Calculated properties

InGaZnO4 [P2/m, No. 10], defect pair of a vacancy on the In sublattice and a vacancy on the O sublattice (V(In)–V(O)), with its cations ordered, on the In site with 6 O neighbours at a mean 2.19 Å and the O site with 3 In + 1 Zn neighbours at a mean 2.12 Å, net spin 2 μB at charge +1 and 1 μB at charge 0
functional: DD-r²SCAN
remark: one charge is never the lowest (negative U); such values missed their lab check
E_em for electron capture at q = +1 (vertical, if radiative): 1.56 eV
vertical optical transition energy for hole ionization at q = +1: 2.52 eV

c-Si, defect pair of a Se substitutional and a vacancy (Se(Si)–V(Si)), net spin 1 μB at charge +1 and 2 μB at charge 0
functional: r2SCAN meta-GGA
remark: the spin is unsure; such energies were too low in their lab check
E_em for electron capture at q = +1 (vertical, if radiative): 0.25 eV
vertical photoionization energy for electron emission from charge state 0: 0.60 eV
vertical photoluminescence energy for hole capture at charge 0: 0.17 eV
vertical optical transition energy for hole ionization at q = +1: 0.52 eV

beta-Si3N4, substitutional Ge impurity at the N site (Ge(N)), on the N site with 3 Si neighbours at a mean 1.74 Å, net spin 1 μB at charge 0 and 0 μB at charge -1, in a metastable form at charge 0
functional: r2SCAN meta-GGA
remark: one charge is never the lowest (negative U); it has rearranged away from the named sites; such energies were too low in their lab check
E_em for electron capture at q = 0 (vertical, if radiative): 1.81 eV
vertical photoionization energy for electron emission from charge state -1: 4.11 eV
vertical photoluminescence energy for hole capture at charge -1: 0.88 eV
vertical optical transition energy for hole ionization at q = 0: 3.18 eV

monoclinic HfO2, interstitial Ir atom (Ir(i)), net spin 0 μB at charge +1 and 1 μB at charge 0
functional: HSE06 hybrid DFT
remark: one charge is never the lowest (negative U); the host also self-traps holes; such energies were too low in their lab check
vertical photoluminescence energy for hole capture at charge 0: 3.02 eV

HfZrO4 [Pc, No. 7], substitutional Cu impurity at the Hf site (Cu(Hf)), net spin 3 μB at charge 0 and 2 μB at charge -1
functional: DD-r²SCAN
remark: the same atoms are lower as another defect; the spin is unsure; such values missed their lab check
E_em for electron capture at q = 0 (vertical, if radiative): 3.61 eV
vertical photoionization energy for electron emission from charge state -1: 6.08 eV

diamond-cubic Ge [Fd-3m], Ir on Ge's site, net spin 0 μB at charge +1 and 1 μB at charge 0
functional: r2SCAN meta-GGA
remark: such energies were too low in their lab check
E_em for electron capture at q = +1 (vertical, if radiative): 0.29 eV
vertical photoionization energy for electron emission from charge state 0: 0.33 eV
vertical photoluminescence energy for hole capture at charge 0: 0.12 eV
vertical optical transition energy for hole ionization at q = +1: 0.16 eV

quartz (SiO2) [P3221, No. 154], substitutional C impurity at the O site (C(O)), net spin 2 μB at charge 0 and 1 μB at charge -1
functional: DD-r²SCAN
remark: such values missed their lab check
E_em for electron capture at q = 0 (vertical, if radiative): 2.22 eV
vertical photoionization energy for electron emission from charge state -1: 4.88 eV
vertical photoluminescence energy for hole capture at charge -1: 5.70 eV
vertical optical transition energy for hole ionization at q = 0: 8.36 eV

monoclinic Ga2O3, substitutional N impurity at the O site (N(O)), on the O site with 3 Ga neighbours at a mean 1.91 Å, net spin 1 μB at charge +2 and 0 μB at charge +1, in a metastable form at charge +1
functional: HSE06 hybrid DFT
remark: the host also self-traps holes; such energies were too low in their lab check
vertical photoluminescence energy for hole capture at charge +1: 0.26 eV
vertical optical transition energy for hole ionization at q = +2: 3.74 eV

corundum (Al2O3), interstitial C atom (C(i)), net spin 1 μB at charge -1 and 0 μB at charge -2
functional: HSE06 hybrid DFT
remark: such energies were too low in their lab check
E_em for electron capture at q = -1 (vertical, if radiative): 0.65 eV
vertical photoionization energy for electron emission from charge state -2: 4.33 eV
vertical photoluminescence energy for hole capture at charge -2: 3.79 eV
vertical optical transition energy for hole ionization at q = -1: 7.46 eV

4H-SiC [P63mc, No. 186], substitutional Pt impurity at the Si site (Pt(Si)), on the hexagonal site of Si, net spin 2 μB at charge 0 and 3 μB at charge -1
functional: DD-r²SCAN
remark: the spin is unsure; such values missed their lab check
E_em for electron capture at q = 0 (vertical, if radiative): 1.39 eV
vertical photoionization energy for electron emission from charge state -1: 1.98 eV
vertical photoluminescence energy for hole capture at charge -1: 1.52 eV
vertical optical transition energy for hole ionization at q = 0: 2.11 eV

wurtzite AlN [P63mc, No. 186], substitutional Hg impurity at the Al site (Hg(Al)), net spin 1 μB at charge 0 and 0 μB at charge -1
functional: DD-r²SCAN
remark: such values missed their lab check
E_em for electron capture at q = 0 (vertical, if radiative): 4.28 eV
vertical photoionization energy for electron emission from charge state -1: 5.55 eV
vertical photoluminescence energy for hole capture at charge -1: 1.10 eV
vertical optical transition energy for hole ionization at q = 0: 2.37 eV

zinc blende SiGe, Si interstitial (Si(i)), an ordered alloy, net spin 1 μB at charge +1 and 0 μB at charge 0
functional: r2SCAN meta-GGA
remark: one charge is never the lowest (negative U); one charge would lose its carrier to a band; such energies were too low in their lab check
E_em for electron capture at q = +1 (vertical, if radiative): 0.41 eV
vertical optical transition energy for hole ionization at q = +1: 0.36 eV